{"formula": "ZnPd2In", "sg": "P4/mmm", "xc": "SevenNet-0 (machine-learned potential)", "energy of formation [eV/atom]": -0.5}
{"formula": "RhV", "sg": "P2/m", "case": "ε_biax = +2% in the (001) plane", "xc": "HSE06", "lowest optical phonon at the zone centre (negative if imaginary) [cm⁻¹]": 108.8}
{"formula": "TiTaSb", "sg": "P4/nmm", "xc": "PET-MAD-S 1.6 (machine-learned potential)", "remark": "without LO-TO splitting", "top optical phonon [cm-1]": 336}
{"formula": "ZnSrBaSeO6", "sg": "F-43m", "xc": "r2SCAN", "energy of formation [eV/atom]": -2.0}
{"formula": "ordered Zr0.5Ti0.5Ir3", "sg": "P4/mmm", "xc": "LDA", "remark": "doubtful: it includes the strain energy of another functional's geometry", "energy of formation [eV/atom]": -0.7}
{"formula": "hcp hafnium", "sg": "P6_3/mmc", "xc": "PBEsol", "remark": "without LO-TO splitting", "top optical phonon [cm-1]": 106}
{"formula": "Ca2In3GaTe8", "sg": "Pm", "case": "+3.6% biaxial strain in the (010) plane, other dimensions held", "xc": "GW (G₀W₀@r2SCAN)", "theoretical band gap [eV]": 1.8}
{"formula": "PbZn2HgS4", "sg": "I-42m", "xc": "r2SCAN", "theoretical band gap [eV]": 1.7}
{"formula": "Rh2VTa", "sg": "P4/mmm", "xc": "AM05", "density of states within about 0.4 eV of the Fermi level [states/eV per atom]": 0.970, "energy of mixing from VRh and TaRh in the P4/mmm structure [meV/atom]": -0.292}
{"formula": "Mg6Se2TeS3", "sg": "P1", "xc": "r2SCAN", "bulk modulus [GPa]": 52}
{"formula": "ordered LiMg0.5Zn0.5", "sg": "Fm-3m", "xc": "LDA", "lowest optical phonon at the zone centre (negative if imaginary) [cm⁻¹]": 145.2}
{"formula": "Mg3Sr2O5", "sg": "Immm", "case": "+0.8% uniaxial deformation along [001]", "xc": "rVV10", "volume [Å³/atom]": 13}